| formula | system | functional | shortest bond from adsorbate C to surface Rh [Å] | shortest bond from adsorbate O to surface Rh [Å] | longest C-C bond length within the adsorbate [Å] | longest Rh-O bond length within the adsorbate [Å] | longest C-O bond length within the adsorbate [Å] |
|---|---|---|---|---|---|---|---|
| Rh(acac)3 adsorbed on Rh(211) precovered with 5.6 CO per nm² | 1.78 nm² cell, acac: acetylacetonate | rev-vdW-DF2 | 2.15 | 2.16 | 1.50 | 2.03 | 1.37 |